DFT results

Hf3VTe8 (R-3m) was studied in r2SCAN+rVV10, where its ħω_p equals 1.89 eV, its Fermi-surface rms average of vF equals 3.34 ×10⁵ m/s, its product of resistivity and mean free path equals 64.1 ×10⁻¹⁶ Ω m², its ωp,min equals 0.81 eV, its maximum plasma frequency equals 2.24 eV and its figure of merit ρλ along the optimal transport axis equals 48.2 ×10⁻¹⁶ Ω m².
Within r²SCAN, Sr3Rh4Pb13 (Pm-3n) is found to have an ε2^inter(3 eV) of 15 and an ε2^inter(5 eV) of 5.9.